First-principles data

compound & symmetry & theory & result \\
\hline
Fr4RbBr5 & Immm & hybrid DFT (HSE06) & V/N 50.7 A^3/atom \\
IrPt & R$\bar{3}$m, rhombohedral & MGGAC & density of states within about 0.2 eV of the Fermi energy 1.188 states/eV per atom; average band velocity magnitude at E$_{F}$ 4.599 10⁵ m/s \\